With DFT-r2SCAN, we obtain for CuScMg (P-62m) a formation energy of -0.2 eV/atom.
Calculations on Sn2CuPd2 (P-3m1) with PET-OMat-S (machine-learned potential) yield a shear modulus (Hill average) of 16.95 GPa, a Young's modulus (Hill average) of 47.95 GPa, an elastic constant C11 of 111.3 GPa, an elastic constant C12 of 88.72 GPa, an elastic constant C13 of 67.91 GPa and an elastic constant C33 of 175.7 GPa.
Calculations on Sc3SbSe2 (Immm) (at 0.5 GPa) with DFT (LDA) yield a density of states within about 0.2 eV of the Fermi level of 0.551 states/eV per atom.
With DFT-r2SCAN, we obtain for ordered LaIn0.5Ga1.5Al2 (Amm2) (+1.6% uniaxial strain along [001], other dimensions held) (remark: without LO-TO splitting) a highest zone-center phonon of 278 cm-1.
Calculations on GaAlBaO4 (P1) with DFT-PBEsol (remark: doubtful) yield a hole mass (harmonic mean over directions) of 5.278 m_e.
Calculations on Zn2CdCaS4 (Amm2) with DFT-HSE06 yield a calculated smallest direct gap of 2.791 eV.
Calculations on Sn2Ti3S5Se5 (P3m1) (on the lattice of Hf3Sn2S5Se5) with r²SCAN+D3(BJ) yield a mean distance to the nearest neighbour of 2.568 Å and a mean distance from the Ti site to its 6 nearest neighbours of 2.543 Å.
With vdW-DF3-opt1, we obtain for ordered In0.6Al0.4As0.4P0.6 (Imm2) a formation energy of -0.3 eV/atom.
With PET-OMat-S (machine-learned potential), we obtain for Pd2B (Pnnm) a lowest optical phonon at the zone centre (negative if imaginary) of 72.56 cm⁻¹.
With PET-MAD-S 1.6 (machine-learned potential), we obtain for ordered Zn0.4Cd0.6S0.4Te0.6 (Imm2) a volume of 28 Å³/atom.
Calculations on AgCsSeF6 (P312) with DFT-r2SCAN yield a formation energy of -1.9 eV/atom.
Calculations on RuLiF6 (P312) (+2.4% biaxial strain in the (0001) plane) with DFT (LDA) yield a largest spin moment on one atom of 1.485 μB.